DFT results

At the PBEsol level, IrPd2NiGe2 (space group P4/nmm) shows a computed band-gap energy of 0.00 eV.